DFT results

Crystal, Symmetry, Method, Plasma frequency [eV], rms Fermi velocity ⟨v_F²⟩^(1/2) [×10⁵ m/s], Interconnect figure of merit ρλ [×10⁻¹⁶ Ω m²], min. plasma freq. [eV], Drude plasma energy (maximum over directions) [eV], ρ_0λ along the best axis [×10⁻¹⁶ Ω m²]
La2Mg3Pd2, C2/m, r²SCAN, 3.39, 4.19, 19.4, 2.45, 4.15, 13.9
O4 Pd1 Ru1, Cmmm, r²SCAN, 2.13, 2.49, 30.2, 1.90, 2.27, 27.4
Al2 La1 Sc1 Zn2, P-3m1, r²SCAN, 3.79, 4.68, 17.2, 2.31, 4.35, 13.7
NdRuAsO, P4/nmm, r²SCAN, 2.67, 4.59, 33.4, 0.35, 3.26, 22.4